Computed values

rev-vdW-DF2 predicts that the reaction RhCl(PF₃)₂* + B* → Rh(PF₃)₂* + BCl* on the Rh(100) surface (remark: the barrier may be far too high, as the path may not begin at the reactant's lowest pose) has a Rh–Cl distance in the transition state, breaking bond of 2.74 Å, a Cl-B separation at the saddle point for the nascent bond of 2.18 Å, a magnitude of the TS imaginary frequency with the slab atoms held fixed of 166 cm⁻¹, a q_ads(TS), net Bader charge of -0.09 e and a ZPE correction to the forward barrier of -0.01 eV.